Relaxed structures from a DFT study of interstitial H in amorphous In-Hf oxide (In:Hf = 5:1)

They can include metastable forms and reference structures, such as a clean host or a free molecule. Learned potentials proposed many of the starting structures, and made any amorphous part.

A periodic cell (HHf10In50O95, charge -1), relaxed in r2SCAN:
156
Lattice="12.6214 0 0 0 12.6214 0 0 0 12.6214" pbc="T T T"
O 1.909 0.402 0.007
O 7.936 0.691 0.038
O 4.914 11.517 0.013
O 6.672 3.589 0.133
O 2.336 6.571 0.065
O 0.615 3.389 0.335
O 3.926 8.944 0.268
In 9.787 12.353 0.284
O 9.643 10.271 0.424
In 2.532 2.388 0.556
In 2.974 10.886 0.62
In 0.547 5.755 0.674
In 6.025 0.447 0.817
O 12.198 7.863 0.833
O 5.333 6.16 0.904
O 8.316 5.714 1.013
O 0.963 10.337 0.978
In 0.321 12.296 1.117
O 4.582 1.824 1.302
O 3.342 4.304 1.252
In 10.139 6.91 1.37
O 11.221 0.715 1.458
In 11.434 3.025 1.514
In 5.367 3.95 1.74
O 11.376 5.26 1.682
In 3.593 7.278 1.672
O 6.806 10.206 1.761
O 9.366 2.824 1.87
In 6.902 7.21 1.949
O 8.727 8.127 2.264
Hf 8.834 10.108 2.347
In 0.214 9.03 2.449
O 8.959 12.182 2.5
O 3.394 11.539 2.583
O 2.146 2.294 2.657
In 8.468 4.4 2.741
O 1.046 5.362 2.703
O 2.155 8.289 2.803
O 5.3 8.244 2.936
O 10.99 10.272 2.869
O 5.838 12.499 2.985
In 4.006 1.142 3.224
O 7.004 2.464 3.152
O 6.535 5.221 3.204
Hf 5.223 10.375 3.231
Hf 2.668 4.36 3.293
O 0.427 12.565 3.308
O 9.773 5.851 3.509
O 3.7 6.052 3.555
In 10.91 12.406 3.558
O 11.825 3.176 3.662
O 4.527 3.26 3.714
O 11.59 7.702 3.736
In 7.727 0.627 3.813
Hf 11.966 5.698 3.862
In 1.998 11.329 4.319
In 0.927 1.877 4.36
O 9.015 9.96 4.389
O 0.506 9.79 4.453
O 9.688 1.096 4.731
Hf 6.312 3.542 4.748
In 5.292 6.819 4.71
O 3.667 10.021 4.681
O 6.393 10.252 4.703
O 2.779 0.697 4.845
In 2.075 8.041 4.864
Hf 11.009 9.37 4.928
O 1.85 3.697 5.006
O 8.366 4.018 5
In 10.29 3.033 5.177
O 0.862 6.333 5.181
O 7.242 7.464 5.211
In 8.954 6.199 5.4
O 10.899 11.399 5.468
O 11.066 5.05 5.609
O 5.598 5.056 5.816
O 7.491 12.577 5.782
Hf 7.726 9.344 5.861
O 12.525 1.135 6.019
O 3.887 7.631 6.083
O 9.694 8.209 6.078
O 5.83 2.491 6.387
H 1.68 8.918 6.411
O 1.825 11.375 6.516
In 1.559 4.975 6.628
In 4.197 9.998 6.691
In 9.33 12.418 6.73
In 12.439 11.691 6.864
O 4.573 12.08 6.918
In 2.839 0.512 7.041
O 11.808 9.481 7.087
O 6.111 9.323 7.223
In 6.247 0.624 7.308
O 10.366 2.885 7.277
O 9.076 5.984 7.457
O 8.693 10.388 7.492
O 1.957 2.254 7.587
O 3.402 5.002 7.639
Hf 5.334 4.197 7.673
In 10.963 5.121 7.729
In 12.373 2.138 7.856
O 1.536 6.901 7.933
O 10.968 0.122 8.03
O 0.188 4.246 7.969
Hf 3.697 6.998 8.068
O 5.565 6.311 8.249
In 10.139 8.617 8.191
In 1.039 9.14 8.177
O 7.207 4.14 8.345
O 8.173 0.956 8.382
O 3.222 9.1 8.413
In 8.87 2.984 8.802
In 7.532 6.264 8.783
O 4.761 2.679 8.897
O 11.28 6.893 8.963
In 6.874 9.941 9.031
O 0.423 11.181 8.958
O 6.252 12.008 9.076
O 8.232 8.261 9.319
O 3.005 0.416 9.452
In 2.666 2.636 9.499
O 10.536 4.098 9.636
In 0.883 6.346 9.815
In 11.075 11.628 9.798
O 0.385 1.718 9.917
O 3.254 6.859 10.1
O 10.594 9.624 10.13
O 1.721 4.426 10.318
Hf 7.674 0.279 10.389
O 0.919 8.495 10.358
O 5.147 9.724 10.364
In 4.513 11.893 10.404
In 1.307 12.358 10.548
O 7.855 2.407 10.561
O 8.281 5.572 10.589
In 10.291 5.988 10.66
O 9.658 0.089 10.818
In 5.677 2.917 10.844
O 5.338 4.999 10.773
In 3.171 8.816 10.759
In 12.309 3.44 10.975
O 7.599 10.764 10.968
O 2.687 10.832 11.11
O 5.802 0.835 11.192
O 3.564 2.91 11.419
O 12.232 5.61 11.365
In 8.835 9.074 11.382
In 3.405 5.164 11.562
O 12.157 11.498 11.674
In 12.09 9.214 11.789
In 6.829 5.797 12.021
O 10.162 7.604 11.954
O 10.643 2.931 12.141
O 7.146 8.008 12.336
In 5.94 9.693 12.383
In 8.624 2.797 12.514

A periodic cell (HHf10In50O95, charge -1), relaxed in HSE06:
156
Lattice="12.6214 0 0 0 12.6214 0 0 0 12.6214" pbc="T T T"
O 1.877 0.423 0
O 4.919 11.516 0.009
O 7.928 0.689 0.051
O 6.681 3.592 0.146
O 2.343 6.537 0.085
O 0.602 3.394 0.336
O 3.926 8.939 0.264
In 9.761 12.333 0.296
O 9.603 10.268 0.426
In 2.527 2.392 0.56
In 2.983 10.875 0.626
In 0.545 5.747 0.671
In 6.018 0.444 0.818
O 12.202 7.889 0.813
O 5.349 6.179 0.92
O 8.31 5.739 1.02
O 0.998 10.379 1.052
In 0.316 12.302 1.119
O 4.585 1.818 1.302
O 3.354 4.29 1.265
In 10.134 6.919 1.345
O 11.207 0.696 1.433
In 11.42 3.036 1.511
In 5.367 3.957 1.738
O 11.373 5.287 1.678
In 3.596 7.272 1.679
O 6.797 10.184 1.758
O 9.358 2.858 1.86
In 6.898 7.233 1.944
O 8.732 8.119 2.257
In 0.224 9.025 2.444
Hf 8.826 10.099 2.355
O 8.957 12.167 2.517
O 3.407 11.529 2.58
O 2.147 2.289 2.653
In 8.477 4.425 2.74
O 1.037 5.338 2.699
O 2.154 8.26 2.82
O 10.985 10.264 2.871
O 5.304 8.237 2.953
O 5.84 12.495 2.977
In 4.011 1.142 3.213
O 7.017 2.427 3.188
O 6.54 5.179 3.191
Hf 5.229 10.379 3.239
Hf 2.67 4.348 3.289
O 0.408 12.582 3.312
O 9.778 5.861 3.518
O 3.719 6.03 3.538
In 10.908 12.391 3.558
O 4.533 3.243 3.712
O 11.808 3.157 3.653
O 11.616 7.704 3.744
In 7.732 0.607 3.825
Hf 11.964 5.699 3.861
In 1.999 11.327 4.306
In 0.915 1.873 4.35
O 0.516 9.796 4.437
O 9.026 9.938 4.394
O 9.706 1.087 4.729
Hf 6.32 3.534 4.741
In 5.281 6.81 4.716
O 3.688 10.056 4.698
O 6.428 10.266 4.688
O 2.778 0.691 4.818
In 2.054 8.032 4.874
Hf 11.016 9.369 4.925
O 1.846 3.678 5.002
O 8.376 4.023 4.986
In 10.28 3.027 5.178
O 0.875 6.315 5.181
O 7.234 7.452 5.214
In 8.95 6.199 5.399
O 10.91 11.394 5.471
O 11.067 5.037 5.604
O 5.611 5.054 5.812
O 7.506 12.602 5.796
Hf 7.724 9.332 5.858
O 12.572 1.134 6.051
O 3.876 7.624 6.07
O 9.698 8.203 6.083
O 5.838 2.497 6.404
H 1.691 8.945 6.404
O 1.816 11.397 6.499
In 1.568 4.96 6.618
In 4.186 10.031 6.701
In 9.333 12.396 6.735
In 12.439 11.69 6.872
O 4.556 12.112 6.949
In 2.821 0.533 6.993
O 11.815 9.474 7.094
O 6.097 9.353 7.216
In 6.252 0.626 7.308
O 10.372 2.875 7.277
O 9.065 5.962 7.443
O 8.686 10.384 7.474
O 1.977 2.25 7.617
O 3.407 5.019 7.607
Hf 5.34 4.205 7.671
In 10.955 5.116 7.718
In 12.389 2.156 7.859
O 0.183 4.255 7.942
O 1.537 6.908 7.938
O 10.953 0.08 8.032
Hf 3.693 7.004 8.054
In 10.136 8.621 8.183
In 1.033 9.129 8.179
O 5.564 6.31 8.26
O 8.17 0.961 8.393
O 7.21 4.142 8.359
O 3.215 9.108 8.398
In 8.866 2.983 8.797
In 7.535 6.265 8.775
O 4.754 2.727 8.93
O 11.257 6.889 8.947
In 6.866 9.95 9.024
O 0.427 11.18 8.96
O 6.252 12.018 9.079
O 8.222 8.273 9.293
O 3.002 0.424 9.504
In 2.677 2.62 9.523
O 10.526 4.104 9.624
In 0.894 6.336 9.807
In 11.082 11.623 9.81
O 0.357 1.727 9.913
O 3.252 6.876 10.097
O 10.58 9.624 10.116
O 1.728 4.426 10.308
O 0.913 8.481 10.343
Hf 7.677 0.284 10.391
O 5.142 9.742 10.361
In 4.519 11.906 10.415
O 7.862 2.41 10.568
O 8.28 5.625 10.592
In 10.296 5.988 10.642
In 1.311 12.341 10.556
In 3.18 8.829 10.744
O 9.661 0.068 10.837
O 5.337 5.005 10.82
In 5.675 2.928 10.863
O 7.598 10.756 10.947
In 12.299 3.437 10.981
O 2.693 10.826 11.126
O 5.807 0.845 11.193
O 12.236 5.61 11.349
O 3.559 2.924 11.436
In 8.823 9.071 11.368
In 3.398 5.166 11.546
In 12.068 9.179 11.744
O 12.18 11.436 11.666
O 10.166 7.609 11.934
In 6.836 5.805 12.033
O 10.632 2.969 12.148
O 7.143 8.023 12.324
In 5.932 9.691 12.377
In 8.62 2.784 12.518

A periodic cell (HHf10In50O95, charge +1), relaxed in r2SCAN:
156
Lattice="12.6214 0 0 0 12.6214 0 0 0 12.6214" pbc="T T T"
O 1.927 0.4 0.047
O 2.335 6.58 0.008
O 4.911 11.505 0.042
O 7.906 0.664 0.079
O 6.615 3.564 0.157
O 0.554 3.321 0.321
O 3.948 8.956 0.273
In 9.756 12.303 0.324
O 9.657 10.215 0.461
In 2.511 2.39 0.593
In 2.962 10.89 0.647
In 0.516 5.888 0.663
O 12.175 7.929 0.787
In 5.986 0.448 0.851
O 5.301 6.127 0.923
O 8.293 5.68 1.038
O 0.926 10.378 0.972
In 0.304 12.352 1.139
O 3.315 4.312 1.283
O 11.2 0.787 1.402
O 4.542 1.813 1.358
In 11.411 3.102 1.531
In 10.122 6.966 1.501
In 3.609 7.269 1.615
O 11.39 5.318 1.688
In 5.341 3.916 1.78
O 6.803 10.23 1.821
O 9.364 2.79 1.894
In 6.883 7.186 1.951
O 8.667 8.128 2.359
In 0.192 9.048 2.442
Hf 8.818 10.104 2.377
O 8.973 12.186 2.516
O 2.145 8.322 2.628
O 3.388 11.52 2.622
O 2.116 2.303 2.702
O 1.042 5.402 2.693
In 8.433 4.378 2.765
O 5.289 8.237 2.936
O 11.016 10.275 2.926
O 5.821 12.499 3.032
O 6.988 2.49 3.17
O 6.491 5.238 3.238
Hf 5.205 10.367 3.232
In 3.969 1.131 3.283
Hf 2.642 4.378 3.311
O 0.393 12.543 3.332
O 9.767 5.813 3.525
O 3.605 6.136 3.623
O 11.526 7.696 3.649
In 10.887 12.426 3.582
O 11.804 3.213 3.678
In 7.714 0.636 3.828
O 4.492 3.272 3.758
Hf 11.965 5.697 3.873
In 1.956 11.29 4.348
In 0.906 1.891 4.398
O 8.975 10.007 4.408
O 0.6 9.613 4.538
In 2.233 7.946 4.649
In 5.322 6.805 4.701
O 3.567 9.919 4.663
O 9.669 1.102 4.761
Hf 6.289 3.548 4.793
O 6.246 10.208 4.814
O 2.713 0.648 4.891
Hf 11.039 9.362 4.935
O 1.769 3.762 5.015
O 8.347 4.03 5.029
In 10.273 3.051 5.192
O 0.842 6.457 5.183
O 7.261 7.467 5.235
In 8.972 6.205 5.425
O 10.904 11.376 5.476
O 11.072 5.072 5.636
O 5.568 5.069 5.844
O 7.471 12.552 5.794
Hf 7.726 9.347 5.872
O 12.495 1.134 6.037
O 3.848 7.651 6.045
O 9.729 8.248 6.076
O 5.82 2.503 6.425
In 1.539 5.077 6.625
In 4.333 10.012 6.603
O 1.778 11.24 6.582
In 9.307 12.429 6.74
In 12.399 11.729 6.89
O 4.574 12.083 6.886
In 2.799 0.424 7.099
O 11.917 9.493 7.122
In 6.234 0.632 7.327
O 10.358 2.883 7.294
O 6.147 9.254 7.287
O 9.117 6.076 7.494
O 8.71 10.38 7.515
O 1.942 2.202 7.593
O 3.378 5.088 7.647
Hf 5.327 4.243 7.714
In 10.92 5.078 7.769
In 12.382 2.174 7.862
O 1.525 7.083 7.89
H 12.218 7.258 7.886
O 0.2 4.287 7.968
Hf 3.732 7.071 8.05
O 10.919 0.114 8.054
In 10.119 8.711 8.195
O 7.223 4.164 8.314
O 5.584 6.352 8.27
O 3.223 9.18 8.295
In 1.121 9.363 8.279
O 8.147 0.952 8.411
O 11.557 7.037 8.573
In 8.843 2.969 8.823
In 7.567 6.276 8.814
O 4.757 2.705 8.912
O 0.408 11.289 9.009
In 6.886 9.923 9.082
O 6.245 11.986 9.093
O 8.274 8.265 9.358
O 3.005 0.41 9.454
In 2.68 2.636 9.483
O 10.528 4.117 9.629
In 0.979 6.419 9.83
In 11.042 11.656 9.841
O 0.357 1.751 9.938
O 3.237 6.893 10.065
O 10.641 9.608 10.187
O 1.745 4.446 10.283
Hf 7.655 0.264 10.419
O 0.975 8.567 10.384
O 5.139 9.71 10.378
In 4.503 11.876 10.416
O 7.85 2.393 10.6
O 8.19 5.482 10.611
In 1.313 12.418 10.602
O 5.297 4.983 10.761
In 3.196 8.812 10.829
O 9.652 0.14 10.876
In 5.652 2.901 10.867
In 12.394 3.503 10.953
O 7.633 10.727 11.005
O 2.676 10.841 11.126
O 5.786 0.821 11.208
In 10.13 5.473 11.262
O 12.265 5.672 11.303
O 3.528 2.888 11.439
In 8.883 8.968 11.413
In 3.39 5.132 11.562
O 12.15 11.566 11.693
In 12.199 9.339 11.819
In 6.767 5.784 12.037
O 10.051 7.39 12.028
O 10.487 3.52 12.162
O 7.122 7.993 12.382
In 5.976 9.713 12.393
In 8.554 2.755 12.58

A periodic cell (HHf10In50O95, charge +1), relaxed in HSE06:
156
Lattice="12.6214 0 0 0 12.6214 0 0 0 12.6214" pbc="T T T"
O 2.343 6.567 0.021
O 4.921 11.507 0.033
O 1.93 0.384 0.052
O 7.896 0.679 0.088
O 6.617 3.561 0.168
O 0.527 3.204 0.314
O 3.947 8.966 0.274
In 9.72 12.299 0.343
O 9.623 10.224 0.47
In 2.511 2.373 0.596
In 2.966 10.904 0.64
In 0.495 5.992 0.671
In 5.98 0.448 0.848
O 12.171 7.981 0.762
O 5.305 6.144 0.94
O 0.932 10.404 0.993
O 8.254 5.685 1.067
In 0.301 12.37 1.133
O 3.322 4.293 1.272
O 11.179 0.75 1.4
O 4.548 1.806 1.359
In 11.407 3.118 1.525
In 10.068 6.931 1.49
In 3.613 7.279 1.619
O 11.395 5.344 1.675
In 5.338 3.926 1.775
O 6.794 10.217 1.826
O 9.367 2.823 1.868
In 6.867 7.198 1.959
O 8.655 8.12 2.36
In 0.183 9.063 2.441
Hf 8.812 10.094 2.386
O 8.961 12.17 2.537
O 2.119 8.288 2.626
O 3.395 11.498 2.616
O 2.122 2.297 2.699
O 1.031 5.385 2.669
In 8.425 4.373 2.776
O 11.01 10.269 2.935
O 5.283 8.233 2.952
O 5.819 12.502 3.028
O 7.008 2.467 3.2
O 6.484 5.205 3.238
Hf 5.209 10.371 3.239
In 3.977 1.137 3.276
Hf 2.634 4.371 3.292
O 0.385 12.552 3.33
O 9.764 5.811 3.521
O 3.612 6.119 3.597
In 10.887 12.413 3.58
O 11.793 3.203 3.669
O 4.497 3.262 3.746
O 11.544 7.699 3.659
In 7.718 0.625 3.839
Hf 11.964 5.7 3.866
In 1.961 11.295 4.344
In 0.903 1.887 4.388
O 8.985 9.981 4.417
O 0.614 9.619 4.526
In 2.221 7.949 4.644
In 5.306 6.791 4.704
O 3.575 9.936 4.68
O 9.688 1.096 4.755
Hf 6.287 3.542 4.79
O 6.268 10.214 4.812
O 2.722 0.647 4.867
Hf 11.038 9.358 4.939
O 1.767 3.752 5
O 8.353 4.029 5.019
In 10.27 3.045 5.194
O 0.86 6.44 5.173
O 7.252 7.449 5.234
In 8.968 6.198 5.419
O 10.915 11.372 5.476
O 11.065 5.067 5.622
O 5.574 5.066 5.843
O 7.486 12.578 5.804
Hf 7.724 9.325 5.873
O 3.828 7.634 6.028
O 12.536 1.138 6.063
O 9.732 8.237 6.087
O 5.82 2.507 6.438
In 1.552 5.068 6.606
In 4.338 10.039 6.608
O 1.768 11.281 6.563
In 9.311 12.403 6.739
In 12.398 11.729 6.897
O 4.57 12.106 6.906
In 2.794 0.443 7.066
O 11.928 9.492 7.135
In 6.245 0.633 7.326
O 10.373 2.878 7.292
O 6.141 9.271 7.29
O 9.098 6.035 7.476
O 8.708 10.368 7.502
O 1.972 2.207 7.61
O 3.377 5.105 7.624
Hf 5.33 4.251 7.715
In 10.92 5.082 7.75
In 12.413 2.204 7.855
O 0.201 4.302 7.932
O 1.511 7.092 7.913
H 12.217 7.254 7.91
Hf 3.723 7.077 8.04
O 10.9 0.063 8.055
In 10.126 8.725 8.195
O 7.219 4.162 8.329
O 5.58 6.351 8.284
O 3.213 9.187 8.257
In 1.117 9.356 8.296
O 8.145 0.961 8.416
O 11.529 7.036 8.564
In 8.843 2.974 8.81
In 7.571 6.274 8.809
O 4.75 2.75 8.943
O 0.415 11.283 9.011
In 6.889 9.921 9.085
O 6.254 11.987 9.094
O 8.284 8.268 9.345
O 3.013 0.412 9.474
In 2.69 2.627 9.498
O 10.525 4.13 9.608
In 1.002 6.413 9.841
O 0.35 1.765 9.921
In 11.047 11.654 9.851
O 3.235 6.909 10.063
O 10.651 9.608 10.202
O 1.75 4.44 10.286
Hf 7.659 0.274 10.418
O 0.99 8.567 10.389
O 5.137 9.72 10.374
In 4.513 11.883 10.416
O 7.861 2.397 10.599
O 8.182 5.518 10.619
In 1.328 12.412 10.592
O 5.284 4.986 10.821
In 3.214 8.817 10.836
O 9.648 0.108 10.895
In 5.649 2.911 10.885
In 12.401 3.497 10.974
O 7.631 10.709 10.996
O 2.689 10.837 11.126
O 5.79 0.831 11.201
In 10.14 5.476 11.222
O 12.285 5.668 11.309
O 3.519 2.881 11.45
In 8.891 8.961 11.416
In 3.375 5.115 11.579
O 12.187 11.563 11.672
In 12.244 9.375 11.804
In 6.766 5.799 12.05
O 10.02 7.358 12.041
O 10.479 3.547 12.149
O 7.118 8.005 12.382
In 5.979 9.718 12.386
In 8.554 2.768 12.57

A periodic cell (HHf10In50O95, charge +1), relaxed in r2SCAN:
156
Lattice="12.6214 0 0 0 12.6214 0 0 0 12.6214" pbc="T T T"
O 1.913 0.404 0.048
O 7.916 0.702 0.048
O 2.387 6.59 0.04
O 4.945 11.515 0.042
O 6.66 3.575 0.132
O 0.625 3.422 0.347
In 9.752 12.363 0.34
O 3.923 8.977 0.366
O 9.643 10.268 0.446
In 2.535 2.403 0.58
In 0.574 5.743 0.625
In 3.003 10.988 0.661
In 6.02 0.481 0.828
O 12.216 7.881 0.825
O 5.396 6.124 0.912
O 8.341 5.692 1.015
In 0.3 12.295 1.143
O 4.562 1.82 1.345
O 3.351 4.316 1.274
O 1.091 10.411 1.257
In 10.148 6.887 1.364
O 11.221 0.729 1.478
In 11.425 3.032 1.523
In 3.719 7.222 1.613
O 11.422 5.275 1.701
In 5.38 3.931 1.76
O 6.814 10.193 1.841
O 9.359 2.8 1.875
In 6.946 7.191 1.972
O 8.765 8.117 2.276
Hf 8.839 10.098 2.367
In 0.1 9.058 2.462
O 8.975 12.178 2.519
O 2.137 2.307 2.688
O 1.098 5.494 2.702
O 1.957 7.909 2.732
O 3.461 11.558 2.657
In 8.462 4.371 2.754
H 1.604 6.957 2.765
O 5.294 8.236 2.921
O 10.995 10.279 2.95
O 5.867 12.497 3.007
O 6.986 2.483 3.167
O 6.546 5.232 3.226
Hf 5.232 10.385 3.215
In 4.016 1.144 3.281
Hf 2.69 4.346 3.3
O 0.403 12.569 3.367
O 9.776 5.819 3.519
O 3.716 6.055 3.525
In 10.897 12.43 3.6
O 11.826 3.209 3.665
O 11.533 7.706 3.733
In 7.734 0.644 3.825
O 4.515 3.27 3.752
Hf 11.941 5.7 3.866
In 1.956 11.353 4.322
In 0.92 1.901 4.399
O 8.944 9.972 4.411
O 0.601 9.638 4.529
O 3.49 9.872 4.623
In 5.298 6.807 4.697
O 9.675 1.102 4.766
Hf 6.317 3.549 4.79
O 2.747 0.696 4.886
In 2.119 8.096 4.874
O 6.177 10.213 4.856
O 1.783 3.773 5.001
O 8.37 4.013 5.025
Hf 10.993 9.347 4.983
In 10.302 3.036 5.195
O 0.857 6.457 5.171
O 7.242 7.474 5.199
In 8.936 6.193 5.401
O 10.892 11.37 5.49
O 11.093 5.064 5.62
O 5.574 5.067 5.828
O 7.476 12.536 5.783
Hf 7.695 9.348 5.888
O 12.482 1.162 6.04
O 3.832 7.632 6.035
O 9.685 8.222 6.103
O 5.825 2.502 6.417
O 1.767 11.298 6.523
In 1.549 5.084 6.606
In 4.31 10.03 6.574
In 9.299 12.403 6.764
In 12.403 11.732 6.894
O 4.566 12.091 6.859
In 2.799 0.449 7.09
O 11.886 9.456 7.104
In 6.237 0.626 7.305
O 10.378 2.911 7.296
O 6.096 9.218 7.289
O 9.066 6.002 7.457
O 8.673 10.363 7.502
O 1.937 2.222 7.595
O 3.369 5.109 7.644
Hf 5.297 4.241 7.698
In 10.941 5.128 7.735
In 12.383 2.195 7.873
O 1.518 7.083 7.862
O 0.214 4.339 7.985
O 10.928 0.111 8.062
Hf 3.717 7.101 8.067
O 5.559 6.35 8.245
In 10.137 8.623 8.209
O 3.16 9.192 8.222
O 7.181 4.157 8.35
In 1.039 9.253 8.306
O 8.149 0.957 8.391
In 8.847 2.995 8.804
In 7.522 6.275 8.789
O 4.718 2.716 8.903
O 11.275 6.901 8.975
O 0.409 11.238 9
In 6.837 9.906 9.073
O 6.236 11.978 9.069
O 8.23 8.259 9.355
O 2.997 0.383 9.455
In 2.645 2.621 9.507
O 10.539 4.094 9.636
In 0.846 6.333 9.703
O 0.388 1.732 9.941
In 11.073 11.661 9.858
O 3.229 6.909 10.063
O 10.569 9.648 10.119
O 1.723 4.451 10.286
Hf 7.655 0.277 10.398
O 0.909 8.485 10.391
O 5.08 9.672 10.392
In 4.505 11.852 10.402
O 7.843 2.402 10.563
O 8.286 5.565 10.586
In 1.314 12.363 10.601
In 10.289 5.974 10.668
In 5.661 2.914 10.84
O 5.338 5.006 10.757
O 9.639 0.082 10.869
In 3.104 8.764 10.937
In 12.305 3.454 10.984
O 7.55 10.749 11.003
O 5.779 0.826 11.182
O 2.675 10.814 11.163
O 12.248 5.632 11.34
O 3.543 2.912 11.428
In 8.813 9.075 11.398
In 3.393 5.162 11.493
In 11.993 9.135 11.742
O 12.192 11.423 11.741
O 10.176 7.617 11.946
In 6.845 5.775 12.019
O 10.64 2.988 12.156
O 7.147 8.009 12.377
In 5.942 9.69 12.396
In 8.621 2.804 12.511

A periodic cell (HHf10In50O95, charge +1), relaxed in HSE06:
156
Lattice="12.6214 0 0 0 12.6214 0 0 0 12.6214" pbc="T T T"
O 1.89 0.413 0.048
O 4.944 11.511 0.041
O 7.908 0.699 0.061
O 6.668 3.577 0.144
O 2.39 6.547 0.053
O 0.612 3.423 0.348
In 9.732 12.35 0.348
O 3.92 8.967 0.352
O 9.612 10.271 0.448
In 2.531 2.407 0.586
In 0.57 5.729 0.624
In 3.003 10.975 0.665
In 6.012 0.469 0.832
O 12.213 7.902 0.813
O 5.411 6.138 0.922
O 8.334 5.714 1.023
In 0.294 12.296 1.14
O 4.567 1.811 1.344
O 3.364 4.296 1.294
In 10.143 6.891 1.345
O 1.105 10.438 1.308
O 11.209 0.708 1.462
In 11.412 3.038 1.523
In 3.723 7.212 1.606
O 11.418 5.294 1.699
In 5.382 3.933 1.761
O 6.809 10.18 1.842
O 9.351 2.836 1.866
In 6.943 7.212 1.961
O 8.768 8.112 2.267
Hf 8.837 10.091 2.372
In 0.101 9.055 2.459
O 8.975 12.166 2.536
O 2.137 2.303 2.687
O 1.094 5.482 2.7
O 1.961 7.897 2.729
O 3.47 11.542 2.653
In 8.468 4.395 2.757
H 1.612 6.951 2.764
O 5.295 8.229 2.926
O 10.995 10.27 2.954
O 5.868 12.494 3.002
O 6.999 2.453 3.199
O 6.546 5.197 3.215
Hf 5.238 10.385 3.221
In 4.02 1.145 3.27
Hf 2.693 4.338 3.299
O 0.391 12.579 3.371
O 9.78 5.829 3.529
O 3.728 6.045 3.508
In 10.897 12.418 3.602
O 11.814 3.192 3.659
O 11.551 7.71 3.741
In 7.741 0.63 3.834
O 4.521 3.254 3.753
Hf 11.943 5.706 3.868
In 1.954 11.355 4.311
In 0.913 1.898 4.392
O 8.953 9.949 4.415
O 0.619 9.637 4.516
O 3.497 9.889 4.644
In 5.292 6.796 4.696
O 9.694 1.097 4.76
Hf 6.324 3.542 4.785
O 2.752 0.692 4.86
In 2.123 8.1 4.864
O 6.199 10.222 4.851
O 1.776 3.762 4.999
O 8.38 4.018 5.015
Hf 10.995 9.346 4.983
In 10.296 3.033 5.198
O 0.876 6.454 5.168
O 7.235 7.459 5.203
In 8.934 6.191 5.401
O 10.903 11.366 5.492
O 11.096 5.055 5.617
O 5.586 5.065 5.824
O 7.491 12.564 5.793
Hf 7.692 9.333 5.886
O 3.822 7.619 6.018
O 12.521 1.168 6.07
O 9.691 8.217 6.111
O 5.833 2.509 6.433
O 1.753 11.338 6.504
In 1.557 5.082 6.594
In 4.306 10.058 6.582
In 9.298 12.378 6.769
In 12.399 11.736 6.904
O 4.557 12.114 6.883
In 2.79 0.47 7.053
O 11.892 9.453 7.116
In 6.245 0.629 7.304
O 10.388 2.906 7.298
O 6.083 9.241 7.288
O 9.059 5.99 7.447
O 8.662 10.358 7.486
O 1.962 2.223 7.617
O 3.374 5.121 7.615
Hf 5.304 4.248 7.697
In 10.931 5.122 7.726
In 12.412 2.227 7.869
O 1.517 7.081 7.88
O 0.21 4.355 7.96
O 10.906 0.059 8.064
Hf 3.709 7.103 8.052
In 10.136 8.624 8.206
O 3.14 9.196 8.186
O 5.557 6.347 8.253
In 1.028 9.243 8.317
O 8.146 0.963 8.399
O 7.188 4.161 8.358
In 8.843 2.993 8.801
In 7.524 6.278 8.781
O 4.712 2.759 8.936
O 11.262 6.893 8.966
O 0.411 11.235 9.007
In 6.833 9.916 9.068
O 6.238 11.989 9.073
O 8.225 8.272 9.334
O 2.995 0.389 9.491
In 2.652 2.611 9.525
O 10.524 4.102 9.631
In 0.835 6.323 9.696
O 0.375 1.752 9.93
In 11.075 11.649 9.868
O 3.248 6.935 10.06
O 10.568 9.641 10.115
O 1.729 4.461 10.27
Hf 7.656 0.284 10.401
O 0.909 8.473 10.386
O 5.074 9.7 10.384
In 4.509 11.868 10.409
O 7.847 2.403 10.571
O 8.28 5.618 10.589
In 1.318 12.351 10.604
In 10.288 5.977 10.653
O 5.339 5.006 10.799
O 9.636 0.057 10.882
In 5.654 2.92 10.862
In 3.118 8.78 10.922
In 12.288 3.447 10.992
O 7.548 10.738 10.989
O 5.78 0.833 11.187
O 2.677 10.813 11.177
O 12.243 5.621 11.332
O 3.531 2.926 11.442
In 8.808 9.071 11.39
In 3.387 5.171 11.461
In 11.992 9.117 11.717
O 12.209 11.39 11.734
O 10.174 7.616 11.935
In 6.85 5.777 12.031
O 10.631 2.988 12.163
O 7.141 8.025 12.369
In 5.936 9.693 12.385
In 8.616 2.789 12.517
